Crystal	Symmetry	Case	Method	Result
orthorhombic ordered W0.5Mo0.5Se2	#59	free-standing 2D crystal, 1 ML	HSE06@PBE	EA 3.27 eV
CdI2-type HfS2	-	free-standing 2D crystal, 1 ML	DFT-LDA	valence band maximum below the vacuum level 6.39 eV